DFT results

Within HSEsol, the (110) face of cubic MnCoPtGa intermetallic [F-43m] (4.2 Å film) is found to have a vacuum work function of 4.50 eV. Within HSE12s, the (10-10) face of hexagonal V5Cr intermetallic [P6_3/mmc] (4.3 Å film) is found to have a vacuum work function of 4.08 eV.